Simulation summary

[r2SCAN] Y4SiGeS2 (I-4m2), P substituting for Ge, 1 in 4: substitutional energy = -1.94 eV
[HSE06] Ru2ZnO6(001) surface (P4_2/mnm), 9.1 Å thin film (remark: doubtful: it includes the strain energy of another functional's geometry): surface energy per unit area = 0.29 J m-2
[PBEsol] Ti6WIr5 (Cmmm): V/N = 14.7 Å³/atom
[r2SCAN] HfRuNiZn (Pmmm): density of states within about 0.4 eV of the Fermi energy = 0.249 states/eV per atom
[optPBE-vdW] Pd4Pt4Sn (I4/mmm): computed Eg = 0.00 eV
[optPBE-vdW] Zr2ZnO (Cmcm): V/N = 15.7 Å³/atom
[PBEsol] Ba2CoVO6 (Fm-3m) (remark: doubtful: the run may have ended in a false, metastable or unconverged electronic or spin state): V/N = 11.9 Å³/atom
[r2SCAN] Cs2SrMnBr6 (P-3m1): computed Eg = 3.11 eV
[r2SCAN] MgCdHg3S5 (R3m): cell parameter a = 4.153 Å, lattice constant c = 50.63 Å
[r2SCAN] Ba2MgRuO6 (Fm-3m), Mo substituting for Ru, 1 in 4 (remark: not the ground state): substitutional energy = -5.17 eV
[r2SCAN] Mg2Y3CrS8 (R-3m), neutral S vacancy (next to 1 Mg and 3 Y), 28-atom cell, from the pure elements: formation energy E_f = 4.66 eV
[rVV10] HfZr2TaS8 (C2/m), P_S defect (site 3 of 4), substituted fraction x = 1/16: density of states within about 0.4 eV of the Fermi energy = 0.347 states/eV per atom
[HSE06] In5GaP4As2 (P-4m2), Sb substituting for P (next to 4 In), 1 in 8: computed widest DOS gap near the Fermi level EF = 0.863 eV, computed energy gap between occupied and unoccupied states = 0.863 eV
[PET-MAD-S 1.6 (machine-learned potential)] ordered CdS0.2Se0.8(100) surface (I-4m2), 4.3 Å thin film: surface energy per unit area = 0.32 J m-2
[r2SCAN+SOC] BaSr4Ca (P4/mmm): computed Eg = 0.00 eV
[PBEsol] PdSeI2 (P-1), (010) surface, 12.8 Å film: computed Eg = 0.00 eV
[HISS] Sc3Ag2Ga4(110) surface (C2/m), 11.8 Å thin film: E_vac − EF = 3.62 eV
[HSEsol] ordered Bi2S1.5Se1.5(110) surface (Pmc2_1), 7.8 Å thin film: EA = 4.14 eV
[SCAN+rVV10] InGaAlAs3 (C2), V_Al^{0} defect (site 2 of 2), supercell size: 36 atoms: computed widest DOS gap near the Fermi level EF = 0.669 eV, computed energy gap between occupied and unoccupied states = 0.000 eV
[HSE06] KIBr6 (C2/m), neutral Br-on-I antisite, 40-atom cell (remark: doubtful: the k-points may have missed a band edge, or a crossing of bands): computed widest DOS gap near the Fermi level EF = 2.442 eV, computed energy gap between occupied and unoccupied states = 2.442 eV
[PBEsol] Np2TaRh9 (P-3m1): ΔEf = -0.41 eV atom⁻¹
[PBEsol] Ca3Ni6Cu2Al (C2/m), V_Cu^{0} defect, supercell size: 36 atoms: density of states within about 0.4 eV of the Fermi energy = 0.664 states/eV per atom
[r2SCAN] ZrBrCl, Se_Cl defect in a sheet, Se doping level: 25% (remark: doubtful): EA = 4.46 eV
[PBEsol] MgTiN2(10-10) surface (R-3m), 5.2 Å thin film: surface energy per unit area = 2.91 J m-2